Calculated properties

η-N2Ti3, O_N, on 1 of 14 sublattice sites / r²SCAN / substitution energy: -1.5 eV
HfN2Zn [P3m1], Ge_N (6-fold site), on 1 of 18 sublattice sites / r²SCAN (remark: doubtful) / substitution energy: 4.6 eV
F3O3Rb3W [R3], P_O, on 1 of 9 sublattice sites / HSE / substitution energy: 5.4 eV
N2TeZr2 [P-3m1], Hf_Zr, on 1 of 12 sublattice sites / HSE (remark: doubtful: it includes the strain energy of another functional's geometry) / substitution energy: 0.1 eV
rhombohedral KNbO3 [R3m], Zr substituting for K, 1 in 7 / PET-OMat-S (machine-learned potential) / substitution energy: -0.4 eV
Ag3NO3Se [R3c], Ge_Se, on 1 of 4 sublattice sites / MACE-MPA-0 (machine-learned potential) / substitution energy: -2.0 eV
Cu3Si [Pmmn], Ni_Cu (site 1 of 2), on 1 of 24 sublattice sites / HSE (remark: doubtful: it includes the strain energy of another functional's geometry) / substitution energy: -0.5 eV
Al2LaY [P4/mmm], In_Al, on 1 of 16 sublattice sites / r²SCAN+SOC / substitution energy: -0.3 eV
GeS2 [P42/nmc], C_S, on 1 of 16 sublattice sites / PET-OMat-S (machine-learned potential) (remark: doubtful: it includes the strain energy of another functional's geometry) / substitution energy: 4.6 eV
Al2CoRh [Fm-3m], Ru_Co, on 1 of 8 sublattice sites / mBEEF (remark: doubtful: it includes the strain energy of another functional's geometry) / substitution energy: -0.8 eV
AuRh2Ti3 [P4/mmm], Mn_Ti (next to 8 Rh and 4 Ti), on 1 of 12 sublattice sites / GGA-PBEsol / substitution energy: 1.0 eV
Ru4Sc3V [R-3m], W_V, on 1 of 4 sublattice sites / PET-MAD-S 1.6 (machine-learned potential) / substitution energy: 0.0 eV